Calculated properties

Formula  Case  Theory  Remark  Result
thermal ALD of Rh on Rh(111) from RhH(CO)4, then H2O  doses: 10 Pa for 2 s then 100 Pa for 10 s, with 5 s purges  a mean-field microkinetic model on optB88-vdW//rev-vdW-DF2 (worse than guessing on published processes)  this model missed its lab check; the model has no sink for the precursor's carbon, so any that stays limits growth  onset temperature of the ALD window in a scan from 50 to 400 °C 50 °C
thermal ALD of Ir on Ir(111) using Ir(C2H4)2(acac) and NH3  doses: 10 Pa for 2 s then 100 Pa for 10 s, with 5 s purges, acac: acetylacetonate  a mean-field microkinetic model on optB88-vdW//rev-vdW-DF2 (worse than guessing on published processes)  this model missed its lab check; the model has no sink for the precursor's carbon, so any that stays limits growth  onset temperature of the ALD window in a scan from 50 to 400 °C 350 °C
thermal ALD of Mo on Mo(110) from MoH2(EtCp)2, then O3, then H2  doses: 10 Pa for 2 s then 100 Pa for 10 s then 100 Pa for 10 s, with 5 s purges  a mean-field microkinetic model on RPBE//rev-vdW-DF2 (worse than guessing on published processes)  this model missed its lab check; the precursor already loosens a ligand as it lands; the model has no sink for the precursor's carbon, so any that stays limits growth; saturation is unsure, as dense layers rebuild the surface  onset temperature of the ALD window in a scan from 50 to 400 °C 225 °C
RuO4/N2H4 thermal ALD process for Ru on Ru(0001)  doses: 10 Pa for 2 s then 100 Pa for 10 s, with 5 s purges  a mean-field microkinetic model on rev-vdW-DF2 (worse than guessing on published processes)  this model missed its lab check; the precursor may go on decomposing, so the real window may end far lower; the film may be impure  onset temperature of the ALD window in a scan from 50 to 400 °C 150 °C; high-temperature end of the ALD window for a scan from 50 to 400 °C 400 °C